Calculated properties

La2Ni8RhAl [#65] was studied in r2SCAN, where its plasma frequency equals 3.00 eV, its rms Fermi velocity equals 2.70 ×10⁵ m/s, its resistivity times mean free path equals 16.0 ×10⁻¹⁶ Ω m², its lowest plasma frequency equals 2.78 eV, its highest plasma frequency equals 3.13 eV and its resistivity times mean free path along best axis equals 14.6 ×10⁻¹⁶ Ω m².
Within r2SCAN, CaYGa2 [#123] is found to have a plasma frequency of 4.99 eV, a rms Fermi velocity of 6.83 ×10⁵ m/s, a resistivity times mean free path of 15.1 ×10⁻¹⁶ Ω m², a lowest plasma frequency of 4.79 eV, a highest plasma frequency of 5.36 eV and a resistivity times mean free path along best axis of 12.6 ×10⁻¹⁶ Ω m².
Within r2SCAN, Ba2Pt3AuIn4 [#115] is found to have a density of 10.1 g/cm³.
Tl3LaY2S6 [#12] was studied in r2SCAN+rVV10, where its volume equals 26.8 Å³/atom.
Within r2SCAN, Y5Te [#8] is found to have a states at Fermi level with spin-orbit coupling of 0.67 per eV per atom.
NiIrGe2 [#31] was studied in r2SCAN, where its interband ε2 (0.5 eV) equals 4.9, its interband ε2 (0.75 eV) equals 12, its interband ε2 (1 eV) equals 24, its interband ε2 (1.25 eV) equals 30, its interband ε2 (1.5 eV) equals 28 and its interband ε2 (2 eV) equals 22.
Within r2SCAN+rVV10, Cs2MgSnS4 [#82] is found to have a mean electron mass of 0.57 m_e.
La4NiAl [P21/m] was studied in r2SCAN, where its energy of formation equals -0.22 eV/atom.